- InPd₂Gd₂ (P4/mbm): r2SCAN meta-GGA net spin moment 0.00 μB per atom
- NbCrCaSrO₆ (Pc): r2SCAN+U net spin moment 0.00 μB per atom
- AlCo₄La₂Ge₃ (P-4m2): r2SCAN meta-GGA net spin moment 0.00 μB per atom
- GaNa₆F₁₂ (R-3): r2SCAN meta-GGA net spin moment 0.16 μB per atom